Simulation summary

GGA-PBEsol run on cubic ZrN (Fm-3m, cubic), in shear on (111) along [11-2], other stresses relaxed finished: shear component of the Cauchy stress at an imposed shear strain of 1.4% = 2.51 GPa, shear component of the Cauchy stress at an imposed shear strain of 3.5% = 6.36 GPa, shear component of the Cauchy stress at an imposed shear strain of 7% = 12.9 GPa, shear component of the Cauchy stress at an imposed shear strain of 10.5% = 19.0 GPa, shear component of the Cauchy stress at an imposed shear strain of 14% = 24.7 GPa, shear component of the Cauchy stress at an imposed shear strain of 17.5% = 29.5 GPa
r2SCAN molecular dynamics run on graphite(0001), one impact of a neutral 5 eV Ar atom, incident at 60° from the normal, on a line that passes 1.38 Å from C at the top and 1.31 Å from C at the top, slab at 0 K, depths below the host's highest atom, negative above it (remark: the total energy wasn't well conserved; one trajectory, not a mean) finished: potential energy change at 88.4 fs = 0.88 eV, potential energy change at 119.6 fs = 0.64 eV, potential energy change at 135.2 fs = 0.68 eV, potential energy change at 150.7 fs = 0.59 eV, potential energy change at 181.9 fs = 0.24 eV, potential energy change at 223.5 fs = 0.13 eV
RPBE//rev-vdW-DF2 run on Mo(CH3)F4* dissociation into MoF4* and CH3* on Mo(110) finished: activation energy (Ea) relative to the adsorbed reactant state = 0.78 eV
r2SCAN+rVV10//rev-vdW-DF2 run on O2 adsorbed on Si-terminated NbSi2(10-12) (remark: the same calculation in rev-vdW-DF2 missed its lab check; some starts fell apart, so it may be short-lived) finished: ΔE_ads (negative for stable adsorption) = -2.63 eV, E_f (vs. H2O(g), H2(g)) = 2.34 eV